Simulation summary

According to DFT (r2SCAN), CoLa₅Zn₂ (space group Pbam) has a mean Bader charge on lanthanum atoms of 0.94 e, a mean Bader charge on cobalt atoms of -1.76 e and a mean Bader charge on zinc atoms of -1.46 e.